Calculated properties

wurtzite AlN in P63mc, Hf on Al's site next to a vacancy of Al, charge -1, spin 1/2, about C1 symmetry, nucleus: Al with 4 N at 1.87 to 1.89 Å, 1.87 Å from the atom with the most spin
functional: PBEsol on HSE06 geometries
remark: the isotropic part lacks core polarization
isotropic ²⁷Al HFCC: -21.7 MHz
²⁷Al anisotropic hyperfine constant b (A∥ = a + 2b): 1.16 MHz

baddeleyite-type HfO2, Al–Al defect pair (AlHf–AlHf), charge -1, spin 1/2, about C1 symmetry, nucleus: Al with 6 O at 1.87 to 2.03 Å, part of the defect, 1.92 Å from the atom with the most spin
functional: DD-PBE0 on HSE06 geometries
remark: this charge is never the stable one; the isotropic part lacks core polarization
isotropic ²⁷Al HFCC: -20.2 MHz
²⁷Al anisotropic hyperfine constant b (A∥ = a + 2b): 1.03 MHz

wurtzite GaN in P63mc, F–Al defect pair (F_i–Al_Ga), charge 0, spin 1/2, about Cs symmetry, nucleus: Al with 1 F at 1.72 Å and 3 N at 1.87 to 1.88 Å, part of the defect, 3.11 Å from the atom with the most spin
functional: DD-PBE0 on HSE06 geometries
remark: this charge is never the stable one; the isotropic part lacks core polarization
isotropic ²⁷Al HFCC: -2.66 MHz
²⁷Al anisotropic hyperfine constant b (A∥ = a + 2b): 0.65 MHz

α-Al2O3 in R-3c, F on O's site next to Hf on Al's site, charge -1, spin 1/2, about C1 symmetry, nucleus: Al with 5 O at 1.81 to 2.05 Å, 2.68 Å from the atom with the most spin
functional: DD-PBE0 on HSE06 geometries
remark: the isotropic part lacks core polarization
isotropic ²⁷Al HFCC: 220 MHz
²⁷Al anisotropic hyperfine constant b (A∥ = a + 2b): 14.2 MHz